First-principles data

Compound  System  Theory  Remark  Result
amorphous In-Ga-Zn-O (In:Ga:Zn = 1:3:2)  Zn atom (bonded to 5 O at 2.01 to 2.25 Å), defect-free quenched configuration #4  LAK on r2SCAN geometries  such values missed their lab check; a learned potential made the glass; the sign means little, as η is near 1  ⁶⁷Zn quadrupolar coupling constant C_Q 20.7 MHz
β-trisilicon tetranitride  P$_{Si}$–O$_{i}$ center, charge 0, spin 1/2, about Cs symmetry, nucleus: P with 1 O at 1.49 Å and 3 N at 1.66 to 1.69 Å, part of the defect, 3.0 Å from the atom with the most spin  r2SCAN on HSE06 geometries  the isotropic part lacks core polarization  isotropic ³¹P hyperfine coupling constant -1.09 MHz; ³¹P anisotropic hyperfine coupling constant b (A∥ = a + 2b) 0.85 MHz
elemental silicon-I  Pt$_{Si}$–F$_{i}$ center, q = -1  DFT-r2SCAN  such values missed their lab check; one k-point can split like atoms by about 0.3 eV; the frozen core may make Si's shifts 10 to 20% too large  initial-state ΔBE(Si 2p) vs. defect-free crystal (single atom at r = 0.4 Å from defect center) -0.43 eV; initial-state ΔBE(Si 2p) vs. defect-free crystal (single atom at r = 2.0 Å from defect center) -0.93 eV; initial-state E$_{B}$(defective) − E$_{B}$(pristine) for Si 2p, averaged over 2 atoms 2.5 Å from the defect center -0.36 eV; initial-state ΔBE(Si 2p) vs. defect-free crystal (single atom at r = 3.5 Å from defect center) 0.54 eV; initial-state ΔBE(Si 2p) vs. defect-free crystal (single atom at r = 3.6 Å from defect center) -0.51 eV; initial-state Si 2p BE shift vs. pristine bulk (one atom at 3.7 Å from the defect center, lower-valued of 2 distinct environments there) -0.59 eV
hydrogen transfer from CHOH* to the Sc/Si-terminated ScSi(010) surface (c < a < b axis convention) to give HCO* and H*  -  rev-vdW-DF2  this method missed its lab check; the program warned about an electronic state  activation energy from the adsorbed reactant 0.58 eV